We ran r2SCAN on Sc2YSbTe2 in P63/mmc, No. 194 and found that its ΔH_f is -1.34 eV/atom.

When Ga2CaGe2 in P-3m1, No. 164 is calculated with r2SCAN, the ΔH_f is -0.37 eV/atom.

We ran optB86b-vdW on LuOF in R-3m and found that its ΔH_f is -3.87 eV/atom.

When Al2AuMg3 in Pmma, No. 51 is calculated with PBEsol, the ΔH_f is -0.19 eV/atom.